crystal, space group, theory, result
CrPtB, Cmcm, r2SCAN, Fermi-level DOS projected onto Cr 3d orbitals (per eV per Cr atom) 0.65; Fermi-level DOS projected onto Pt 5d orbitals (per eV per Pt atom) 0.40; Fermi-level DOS projected onto B 2p orbitals (per eV per B atom) 0.098
Hf-V-Bi compound Hf₄VBi₂, #140, r2SCAN, Fermi-level DOS projected onto Hf 5d orbitals (per eV per Hf atom) 1.00; Fermi-level DOS projected onto V 3d orbitals (per eV per V atom) 0.37; Fermi-level DOS projected onto Bi 6s orbitals (per eV per Bi atom) 0.005; Fermi-level DOS projected onto Bi 6p orbitals (per eV per Bi atom) 0.16
Gd-Pd-In compound GdPdIn₂, #63, r2SCAN, Fermi-level DOS projected onto Gd 5d orbitals (per eV per Gd atom) 0.64; Fermi-level DOS projected onto Gd 4f orbitals (per eV per Gd atom) 0.040; Fermi-level DOS projected onto Pd 4d orbitals (per eV per Pd atom) 0.13; Fermi-level DOS projected onto In 5s orbitals (per eV per In atom) 0.045; Fermi-level DOS projected onto In 5p orbitals (per eV per In atom) 0.34
FeIrAl2, Fm-3m, r2SCAN, Fermi-level DOS projected onto Fe 3d orbitals (per eV per Fe atom) 1.55; Fermi-level DOS projected onto Ir 5d orbitals (per eV per Ir atom) 0.36; Fermi-level DOS projected onto Al 3p orbitals (per eV per Al atom) 0.12